Simulation summary

monoclinic ZrO2, gallium–vacancy defect pair (Ga(Zr)–v(O)), charge -1, on the O site with 3 Zr at 2.05 to 2.16 Å by r2SCAN (remark: such values missed their lab check, which had only other elements) => initial-state Zr 3d core-level shift ΔEB with respect to the perfect crystal for the atom at 2.5 Å from the defect centre -0.24 eV, initial-state Zr 3d core-level shift ΔEB with respect to the perfect crystal for the atom at 2.6 Å from the defect centre 0.06 eV, initial-state Zr 3d core-level shift ΔEB with respect to the perfect crystal for the atom at 4.0 Å from the defect centre -0.31 eV, initial-state Zr 3d core-level shift ΔEB with respect to the perfect crystal for the atom at 4.2 Å from the defect centre -0.34 eV, initial-state Zr 3d core-level shift ΔEB with respect to the perfect crystal for the atom at 4.4 Å from the defect centre -0.31 eV, initial-state Zr 3d core-level shift ΔEB with respect to the perfect crystal for the atom at 4.8 Å from the defect centre -0.37 eV
one Cu atom dissolved in the fluorosilicate dielectric (SiOF) with 7% F, charge -1, Fermi level at mid-gap, mean over cells' lowest sites by r2SCAN (remark: not checked against measurements; the glass is a bond-switching model) => solution energy relative to bulk Cu 4.68 eV, solution energy (atomic Cu reference) 0.79 eV
Ca-Ta co-doped wurtzite GaN with 25% Ca and 12.5% Ta on the cation sites, stress-free, one quasi-random Ga30Ca12Ta6N48 cell, single domain by r²SCAN+rVV10 (remark: this method missed its lab check) => d31 -4.1 pm/V, d15 -10.2 pm/V
Sn adatom on free-standing 1H-MoSe2 monolayer with a Mo monovacancy by HSE06+rVV10 on r²SCAN+rVV10 geometries (remark: not checked against measurements; a trap on the path costs more to leave; leaving the opening costs more) => permeation barrier across the sheet, referenced to the landing site 0.27 eV